Calculated properties

CH2CH2OH adsorbed on Mo(110) precovered with 1.7 C6H6 per nm² (1.75 nm² cell) was studied in RPBE//rev-vdW-DF2 (remark: the same calculation in rev-vdW-DF2 missed its lab check on clean surfaces; the clean surface was searched harder than the layer; the clean surface's cell may differ in width), where its adsorption energy difference from the bare surface (positive if weaker) equals 0.27 eV.
atomic H adsorbed on Rh(211) precovered with 1.7 (EtCp) per nm² (1.78 nm² cell) was studied in rev-vdW-DF2 (remark: this method missed its lab check on clean surfaces; the clean surface's cell may differ in width), where its adsorption energy difference from the bare surface (positive if weaker) equals 0.06 eV.
Within rev-vdW-DF2, SiH3SiH2SiH2 adsorbed on Ni/Si-terminated NiSi(111) precovered with 0.6 iPr-dad per nm² (1.54 nm² cell, iPr-dad: 1,4-diisopropyl-1,4-diazabutadiene) (remark: this method missed its lab check on clean surfaces; the clean surface's cell may differ in width) is found to have an adsorption energy difference from the bare surface (positive if weaker) of -0.09 eV.
Within optB88-vdW//rev-vdW-DF2, SiH2Cl adsorbed on Si-terminated MnP-type RhSi(011) (axes b < a < c) precovered with 4.4 PF3 per nm² (A = 1.58 nm²) (remark: the same calculation in rev-vdW-DF2 missed its lab check on clean surfaces; an adsorbed state may be short-lived) is found to have an adsorption energy difference from the bare surface (positive if weaker) of 0.80 eV.
SiH3CH3 adsorbed on Si-terminated Mo3Si(110) precovered with 11.1 C per nm² (1.35 nm² cell) was studied in optB88-vdW//rev-vdW-DF2 (remark: the same calculation in rev-vdW-DF2 missed its lab check on clean surfaces; the surface itself rearranges; the layer rearranges into a lower form than its reference; an adsorbed state may be short-lived; it may split as it lands; the layer has a lower arrangement that the search missed; may include a further rebuilding of the surface; it binds differently on the clean surface), where its adsorption energy difference from the bare surface (positive if weaker) equals 0.83 eV.
CH2OH adsorbed on the Ru(0001) surface with 1.9 preadsorbed Cp ligands per nm² (A = 1.59 nm²) was studied in RPBE//rev-vdW-DF2 (remark: the same calculation in rev-vdW-DF2 missed its lab check on clean surfaces; the clean surface's cell may differ in width), where its adsorption energy difference from the bare surface (positive if weaker) equals 0.29 eV.
SiH2I adsorbed on Co/Si-terminated CoSi(100) precovered with 1.3 iPr-amd per nm² (1.56 nm² cell, iPr-amd: N,N'-diisopropylacetamidinate) was studied in RPBE//rev-vdW-DF2 (remark: the same calculation in rev-vdW-DF2 missed its lab check on clean surfaces; the clean surface's cell may differ in width), where its adsorption energy difference from the bare surface (positive if weaker) equals 0.30 eV.
CH3 adsorbed on the Ir(111) surface with 1.9 preadsorbed Cp ligands per nm² (A = 1.61 nm²) was studied in RPBE//rev-vdW-DF2 (remark: the same calculation in rev-vdW-DF2 missed its lab check on clean surfaces; the layer has a lower arrangement that the search missed; the clean surface's cell may differ in width), where its adsorption energy difference from the bare surface (positive if weaker) equals 0.22 eV.
Within RPBE//rev-vdW-DF2, SiH3N(CH3)2 adsorbed on Si-terminated C54-TiSi2(111) precovered with 8.8 Si per nm² (1.36 nm² cell) (remark: the same calculation in rev-vdW-DF2 missed its lab check on clean surfaces; an adsorbed state may be short-lived; it binds differently on the clean surface) is found to have an adsorption energy difference from the bare surface (positive if weaker) of 0.21 eV.
Within rev-vdW-DF2, Co(tmeda)Cl2 adsorbed on Si-terminated CoSi2(111) precovered with 8.1 Cl per nm² (1.49 nm² cell, tmeda: tetramethylethylenediamine) (remark: this method missed its lab check on clean surfaces; the surface itself rearranges; an adsorbed state may be short-lived; the clean surface was searched harder than the layer; it binds differently on the clean surface) is found to have an adsorption energy difference from the bare surface (positive if weaker) of 1.38 eV.
Mo(CO)6(ads) on Si-terminated t-MoSi2(112) (Cl precoverage = 6.1 nm⁻²) (A = 1.65 nm²) was studied in optB88-vdW//rev-vdW-DF2 (remark: the same calculation in rev-vdW-DF2 missed its lab check on clean surfaces; the surface itself rearranges; an adsorbed state may be short-lived; the search may have missed a lower arrangement of the layer; may include a further rebuilding of the surface; it binds differently on the clean surface), where its adsorption energy difference from the bare surface (positive if weaker) equals -0.08 eV.
Al(CH3)2Cl adsorbed on Al-terminated Al3Ti(110) precovered with 15.0 F per nm² (A = 1.4 nm²) was studied in RPBE//rev-vdW-DF2 (remark: the same calculation in rev-vdW-DF2 missed its lab check on clean surfaces; the surface itself rearranges; the layer rearranges into a higher form than its reference, and a lower one may exist; an adsorbate has partly split; an adsorbed state may be short-lived; the layer has a lower arrangement that the search missed; may include a further rebuilding of the surface; it binds differently on the clean surface), where its adsorption energy difference from the bare surface (positive if weaker) equals -0.16 eV.
Within r2SCAN+rVV10//rev-vdW-DF2, Al(CH3)2(ads) on θ-CuAl2(001) (Al-term., 6.8 I/nm² preadsorbed) (A = 1.46 nm²) (remark: the same calculation in rev-vdW-DF2 missed its lab check on clean surfaces; it binds differently on the clean surface) is found to have an adsorption energy difference from the bare surface (positive if weaker) of -0.32 eV.
AlH(CH3)2 adsorbed on Al/Sc-terminated Al3Sc(111) precovered with 5.2 I per nm² (1.16 nm² cell) was studied in optB88-vdW//rev-vdW-DF2 (remark: the same calculation in rev-vdW-DF2 missed its lab check on clean surfaces; an adsorbed state may be short-lived; it binds differently on the clean surface), where its adsorption energy difference from the bare surface (positive if weaker) equals 0.35 eV.
SiH3CH3 adsorbed on Si-terminated IrSi(011) (axes b < a < c) precovered with 2.5 CH2CHCH2 per nm² (A = 1.57 nm²) was studied in optB88-vdW//rev-vdW-DF2 (remark: the same calculation in rev-vdW-DF2 missed its lab check on clean surfaces; it may split as it lands), where its adsorption energy difference from the bare surface (positive if weaker) equals 0.01 eV.
Within RPBE//rev-vdW-DF2, Al(CH3)2Cl adsorbed on Al-terminated γ-TiAl(110) precovered with 6.6 I per nm² (1.37 nm² cell) (remark: the same calculation in rev-vdW-DF2 missed its lab check on clean surfaces; the surface itself rearranges; the layer rearranges into a higher form than its reference, and a lower one may exist; an adsorbed state may be short-lived; may include a further rebuilding of the surface; it binds differently on the clean surface) is found to have an adsorption energy difference from the bare surface (positive if weaker) of 0.67 eV.